Computed values

At the HSE06 on r2SCAN geometries level, MgZnO$_{2}$, Pmc2₁ phase, with 6.25% of Zn replaced by W (1.3 × 10^21 cm^-3) (ordered alloy, periodic array of neutral dopants, at the undoped r2SCAN lattice, site symmetry 1, no spin-orbit coupling) (remark: not checked against measurements; another form is close in energy, and other methods may prefer it; one dopant per cell can't show mixed charge states) shows a free-carrier-to-dopant ratio n$_{free}$/N$_{dop}$ (carriers in host bands) of 0.00. According to r2SCAN+rVV10, the reaction Si-Si + HCl → Si-Cl + H-Si of one molecule with one Si-Si bond in a-Si:H with 10 at.% H (H$_{12}$Si$_{108}$ model) (at one 2.43 Å bond picked for a low product, with the attacked Si bonded to 4 Si, and the leaving Si to 4 Si at angles of 62°, 91° and 119° to the bond) (remark: this method missed its lab check on reaction energies; a learned potential made the glass; some cells of the glass have a lower form; the molecule falls apart with no barrier) has a Gibbs free energy of reaction at 25 °C with each gas at 1 bar of -1.23 eV, a Gibbs free energy of reaction at 400 °C with each gas at 1 bar of -0.62 eV and a Gibbs free energy of reaction at 900 °C with each gas at 1 bar of 0.15 eV. At the transition-state theory with Eckart tunneling on PW6B95-D3(BJ)//ωB97X-D3(BJ) level, the gas-phase ligand exchange NbCp(CO)4 + Al(CH3)3 → Nb(CH3)(CO)4 + Al(CH3)2Cp (remark: not checked against measurements; part of the path wasn't followed, so the barrier may be higher) shows a base-10 logarithm of the limiting high-pressure rate constant k$_{∞}$ in cm³ molecule⁻¹ s⁻¹ at 100 °C of -42.2, a base-10 logarithm of the limiting high-pressure rate constant k$_{∞}$ in cm³ molecule⁻¹ s⁻¹ at 200 °C of -35.0, a base-10 logarithm of the limiting high-pressure rate constant k$_{∞}$ in cm³ molecule⁻¹ s⁻¹ at 300 °C of -30.9 and a base-10 logarithm of the limiting high-pressure rate constant k$_{∞}$ in cm³ molecule⁻¹ s⁻¹ at 400 °C of -28.6. At the r2SCAN-D4/SMD//B3LYP-D4 with 12 explicit outer waters level, the aqueous equilibrium [Cu(C2H8N2)2(H2O)]²⁺ + C2H8N2 ⇌ [Cu(C2H8N2)3]²⁺ + H2O (ligand, in any protonation state: ethylenediamine) (remark: the same calculation in ωB97M-V/SMD missed its lab check; the method's mean absolute error on like measurements is 2.9 log units; a structure keeps a stray imaginary mode) shows a log₁₀ K$_{bind}$ (25 °C) of -2.1. According to RPBE, a single In adatom on Ni(100) (remark: the same calculation in r2SCAN+rVV10 missed its lab check on metal adatoms) has an energy change on adsorbing an isolated atom on the surface (negative if bound) of -2.835 eV. According to HSE06 on r2SCAN geometries, an O atom (bonded to 2 In and 2 Ga; 3.71 Å from the defect) at interstitial H (charge -1; as a hydroxyl; nearest metals Ga at 2.5 Å, Ga at 2.6 Å, In at 2.8 Å, Ga at 2.8 Å and Ga at 3.6 Å) in non-crystalline In–Ga–Zn oxide with [In]:[Ga]:[Zn] = 1:4:1 (remark: such values missed their lab check; a learned potential made the glass; metals trap two of the electrons, and in HSE06 such forms are almost never as stable as charge +1) has a ¹⁷O quadrupolar coupling constant C_Q of 3.99 MHz. According to rev-vdW-DF2, the band of the rock of CH3 bonded to C (mixed with the rock of CH3 bonded to N; the higher in wavenumber of 2 such; one mode per cell) at the reacting site before the step O-H* + (O)2Hf(NEtMe)2* → (O)3Hf(NEtMe)* + HNEtMe (earlier: Hf(NEtMe)4 binds at O-H and loses NEtMe as HNEtMe, then the grafted group loses NEtMe as HNEtMe to another O-H) on amorphous SiO$_{2}$ slab bearing 4.1 OH per square nanometer of surface (1.5 nm² cell) (remark: not checked against measurements; one small patch, and a learned potential made the glass) has an I$_{IR}$ per cell (E ⊥ surface) of 0.2 km/mol. According to HISS, Cu on Si's site in Si2N2O [Cmc21] (net spin 1 μB at charge -2 and 0 μB at charge -3) has a mass-weighted displacement ΔQ between charge states -2 and -3 of 1.89 amu^½ Å and a maximum atomic displacement between charge states -2 and -3 of 0.21 angstrom. At the ωB97M-V/C-PCM//B3LYP-D4 level, F⁻-induced Si–N bond scission in Si(NH$_{2}$)F$_{2}$-N(SiH$_{3}$)$_{2}$ (a cluster representing silicon nitride) in water (3 further explicit waters, etchant at 1 mol/L, a second alternative to the lowest path found, associative path) (remark: this method missed its lab check; ωB97M-V's Si-N barriers are far below those from measured etch rates) shows a largest free energy barrier at 25 °C measured from the reactants or any preceding minimum of 74.0 kJ mol⁻¹. According to HSE, near-interface C interstitial in the nitrided SiO$_{2}$/4H-SiC(11$\bar{2}$0) stack (7.3 Å into the 4H-SiC from interface 2, bonded to 1 C + 2 Si at charge +2, bonded to 1 C + 3 Si at charge -2) (remark: one site in one model; this method missed its lab check) has an effective correlation energy U (negative for negative-U behavior), charge state +1 of 0.65 eV, an effective correlation energy U (negative for negative-U behavior), charge state 0 of 1.07 eV and an effective correlation energy U (negative for negative-U behavior), charge state -1 of 0.26 eV. At the HSEsol level, a Be atom occupying a Si lattice site paired with a S atom occupying a C lattice site in 4H-silicon carbide (in its lowest form at each charge) (remark: not checked against measurements) shows a V$_{rel}$ (q = +1, E$_{F}$ = VBM) of 6.8 Å³, a ΔV$_{rel}$ (q = +1, E$_{F}$ = E$_{C}$) of 7.2 Å³, a strain derivative of the defect formation energy, dE_f/dε, for biaxial tension in the (001) plane, q = +1, E$_{F}$ at the VBM of -191 meV/%, a strain sensitivity of the defect formation energy under [100] uniaxial tensile stress, signed minimum over orientations (q = +1, Fermi level at VBM) of -108 meV/% and a max ∂E$_{form}$/∂ε for [100] uniaxial stress, tension positive, maximum taken over orientations, charge state q = +1, ε$_{F}$ = VBM of -59 meV/%. According to RPBE on r2SCAN+rVV10 geometries, a shorted capacitor of polar (Pca21) Hf0.5Zr0.5O2 (001) between Ti-ended TiN(111) electrodes (8 cation planes thick, ordered alloy, rock-salt TiN strained to fit the film, abrupt single-domain model, polarization counted from cubic fluorite, with V in place of all the outermost cations and 1/2 O added for each outermost cation at its top interface, polarized away from the top interface) (remark: the same calculation in HSE06 missed its lab check; some inner layers became distorted; sensitive to spin) has an electron Schottky barrier height with polarization pointing away from the interface of 1.98 eV, an E$_{C}$ − E$_{F}$ at the interface that the polarisation points towards of 0.48 eV, a p-type SBH (polarization away from the interface) of 2.18 eV and a depth of the valence-band maximum below the electrode Fermi level (P toward the interface) of 3.68 eV.